First-principles data

Task: estimate the r2SCAN+rVV10 result for Br5K2NORu in Pnma, No. 62.
Answer: theoretical least direct gap 1.94 eV

Task: estimate the r2SCAN result for DyNiGa2 in Cmcm.
Answer: interband ε2 (3 eV) 12 and interband ε2 (5 eV) 8.9

Task: estimate the r2SCAN shifted to the HSE06 gap result for BaPtCm2O5 in P4/mbm.
Answer: onset of direct absorption at 1 per μm 3.95 eV, theoretical onset above band gap 0.02 eV, onset of direct absorption at 10 per μm 4.11 eV, direct absorption at 589 nm 0.00 per μm and efficiency of an ideal solar cell 0.5 μm thick by direct absorption 0.0 %

Q: What does r2SCAN+U+rVV10 give for Cl9Hg2MnRb3 in P-3m1, No. 164?
A: The hole mass (in the ab plane) is 0.56 m_e and the hole mass (along c) is 0.58 m_e.

Task: estimate the r2SCAN result for the 121Sb Mössbauer parameters of Cu3Ho3Sb4 in I-43d, No. 220.
Answer: isomer shift against InSb (Sb) 1.25 mm/s, quadrupole coupling (Sb) 7.29 mm/s, field gradient Vzz (Sb) -16.6 ×10²¹ V/m² and field gradient's asymmetry (Sb) 0.00

Task: estimate the r2SCAN result for Co2CuGeSn in Pmma, No. 51.
Answer: magnetisation 0.19 T and spin polarisation at Fermi level -1 %

Task: estimate the r2SCAN result for CaPd5Ge2 in Immm.
Answer: electrons per atom (filled shells, Pd 4d) 9.3, band centre from the Fermi level (filled shells, Pd 4d) -3.23 eV, electrons per atom (filled shells, Ge 4s) 1.5, band centre from the Fermi level (filled shells, Ge 4s) -9.17 eV, electrons per atom (filled shells, Ge 4p) 2.9 and band centre from the Fermi level (filled shells, Ge 4p) -3.96 eV

Task: estimate the r2SCAN+U result for BiMn3O8 in P4332, No. 212.
Answer: field gradient Vzz (Bi) -37.9 ×10²¹ V/m², field gradient's asymmetry (Bi) 0.00, quadrupole coupling size (Bi) 387 MHz, highest NQR line (Bi) 64.5 MHz, field gradient Vzz (Mn) -1.74 ×10²¹ V/m² and field gradient's asymmetry (Mn) 0.18

Task: estimate the r2SCAN result for NaBaScSi2O7 in P21/m.
Answer: elastic constant (C44) 30.3 GPa, elastic constant (C55) 57.9 GPa, elastic constant (C66) 52.2 GPa, elastic constant (C15) -18.2 GPa, elastic constant (C25) 2.9 GPa and elastic constant (C35) 1.6 GPa

Task: estimate the r2SCAN result for B2BaO6Te in R-3, No. 148.
Answer: field gradient Vzz (Ba) -8.08 ×10²¹ V/m², field gradient's asymmetry (Ba) 0.00, quadrupole coupling size (Ba) 46.1 MHz, highest NQR line (Ba) 23.1 MHz, field gradient Vzz (B) 2.60 ×10²¹ V/m² and field gradient's asymmetry (B) 0.00

Task: estimate the r2SCAN+U result for nickel antimonate in P321, No. 150.
Answer: formation energy -1.56 eV per atom

Q: What does r2SCAN give for barium germanate in P-1, No. 2?
A: The volume is 18.2 Å³ per atom.